Computed values

Within HSE, Zn-site B in cubic zinc(II) sulfide (each chemical potential set to the energy per atom of the pure element) (remark: not checked against measurements) is found to have an E_form (EF at midgap) of 2.20 eV, an equilibrium charge state for a mid-gap Fermi level of 1 e, a formation energy (charge +1, Fermi level at VBM) of 0.51 eV, a formation energy (charge 0, Fermi level at VBM) of 3.69 eV and a formation energy (charge -1, Fermi level at VBM) of 6.95 eV.